First-principles data

magnesium metasilicate perovskite, (0 0 1) surface, 4.8 Å thick film by HSE06@PBE -> electron affinity χ 2.2 eV
hafnia (P21212, no. 18), (0 1 0) surface, 7.7 Å thick film by optB88-vdW -> electron affinity χ 1.6 eV; vs lab value: HfO2 (phase not stated): electron affinity 2.7 eV
ordered Sb2Se1.5Te1.5 (Pm, no. 6), ultrathin sheet, 1L by PBE+D3(BJ) (remark: doubtful) -> electron affinity χ 4.1 eV
tungsten sulfoselenide (C2/m, no. 12), ultrathin sheet, 1L by r2SCAN+D3(BJ)-ATM -> electron affinity χ 3.7 eV
ordered SnS1.5Se0.5 (C2/m, no. 12), ultrathin sheet, 1L by PBE+D3(BJ) -> electron affinity χ 5.3 eV
rock-salt LiCl (Fm-3m), (001) surface, 10.2 Å film by HSE06@PBE -> electron affinity χ 0.9 eV
alpha-cristobalite-like carbon dioxide, (0 0 1) surface, 9.9 Å thick film by HSE03 -> electron affinity χ 3.0 eV
HfTiS6, sheet by rev-vdW-DF2 (remark: doubtful) -> electron affinity χ 5.2 eV